Calculated properties

## RuI3 (P63/mcm)
LDA results
volume: 29.9 Å³/atom

## BaFe2Si (P63/mmc)
r2SCAN results
density of electronic states g(E) within roughly 0.2 eV on either side of the Fermi level: 0.606 states/eV per atom
spin polarization near EF: -16.30 %
largest atomic spin magnetic moment: 2.447 μB

## Mg2Cd5STe6 (Cm), +2% uniaxial strain along [010], other dimensions held
PBEsol results
me*: 0.10 m_0

## Rh4Cu2In2BC (I4/mmm)
HSE06 results
density of electronic states g(E) within roughly 0.2 eV on either side of the Fermi level: 0.210 states/eV per atom

## Ba2PbO2S2 (P21/m), on the lattice of Ba2GeO2S2
HSE06 results
calculated energy gap: 2.03 eV

## V8Cr (I4/mmm)
r2SCAN results
density ρ: 6.514 g/cm3
average nearest-neighbor distance: 2.539 Å
a: 8.904 Å
c-axis length: 2.955 Å
mean V-site bond distance (CN = 14): 2.740 Å

## YRu2GeP (I4mm)
LDA results
remark: doubtful: it includes the strain energy of another functional's geometry
E_f: -0.94 eV/atom

## C16H10ZnN4O2 (P-1), at 2 GPa
r2SCAN+D3(BJ) results
volume: 8.9 Å³/atom

## KLaZr2O6 (C2/m)
HSE06 results
calculated Eg (direct): 5.270 eV

## Ti2MnCdC (P4/mmm)
PBEsol results
elastic-constant Debye temperature TD: 513.9 K

## bromoform (CHBr3) (P63), at 4 GPa
r2SCAN+D3(BJ) results
volume: 19.3 Å³/atom

## Al3N2As (I-4m2), +1.5% biaxial strain in the (001) plane
r2SCAN results
softest optical mode frequency at q = 0 (negative if unstable): 151.7 1/cm

## La2NiSi3 (P-62m)
MS-PBEl results
remark: doubtful: it includes the strain energy of another functional's geometry
E_f: -0.61 eV/atom

## V3Nb5 (P4/mmm)
PBEsol+SOC results
density of electronic states g(E) within roughly 0.2 eV on either side of the Fermi level: 1.673 states/eV per atom

## ordered MgS0.25Se0.5Te0.25 (I-42m)
SCAN+rVV10 results
volume: 26.6 Å³/atom

## ordered CsHgBrI1.5Cl0.5 (Pm), +0.8% uniaxial strain along [001]
r2SCAN+D3(BJ) results
calculated Eg (direct): 2.543 eV

## Ga2CuAgO4 (P-6m2)
HSE06 results
volume: 11.6 Å³/atom

## Si2CSn (Pmm2), at 4.5 GPa
r2SCAN results
volume: 16.1 Å³/atom

## rutile-type WO2, -0.5% biaxial strain in the (100) plane
HSE06 results
calculated energy gap: 0.00 eV

## NpPd2Si2 (I4/mmm), +3.6% biaxial strain in the (110) plane, other dimensions held
PBEsol+SOC results
remark: not the ground state
net magnetic moment μ: 0.68 μB/atom

## MgCd3Zn2S6 (P3m1), -3% biaxial strain in the (11-20) plane
PBEsol results
direction-averaged hole mass mh (harmonic mean): 0.504 m_0
elastic strain energy: 11.73 meV atom⁻¹
mean in-plane normal stress in the tension-positive convention: -2.525 GPa

## CsTaAs2O8 (C2/m), +1% biaxial strain in the (010) plane
TASK results
calculated energy gap: 4.54 eV

## Sr2Au3Ag4 (Fmmm)
PBEsol results
E_f: -0.33 eV/atom

## Rb2NaFeBr6 (Fm-3m)
PET-OMat-S (machine-learned potential) results
remark: not the ground state
volume: 33.1 Å³/atom